DFT results

Crystal; Symmetry; Case; Functional; Specific surface energy [J m-2]
cubic NiCu2 (111) surface; Fm-3m; film thickness 15.9 Å; MEAM (force field); 0.94